Computed values

* zinc blende gallium monophosphide, H_{i}-V_{P} pair, charge -1, spin 1/2, about Cs symmetry, nucleus: P with 4 Ga at 2.35 to 2.39 Å, 2.39 Å from the atom with the most spin, mean of 2 alike: DD-PBE0 on HSE06 geometries (remark: the isotropic part lacks core polarization) isotropic ³¹P hyperfine coupling constant 100 MHz, axial hyperfine parameter b of phosphorus-31 (with A∥ = a + 2b) 14.5 MHz
* zinc-blende InP (F-43m), N on P's site next to P on In's site, charge +1, spin 1/2, about C3v symmetry, nucleus: P with 3 P at 2.26 Å, part of the defect, 3.23 Å from the atom with the most spin: PBEsol on HSE06 geometries (remark: this charge is never the stable one; the isotropic part lacks core polarization; in a test radical the isotropic part was over 25% off the all-electron value) isotropic ³¹P hyperfine coupling constant 504 MHz, axial hyperfine parameter b of phosphorus-31 (with A∥ = a + 2b) 26.4 MHz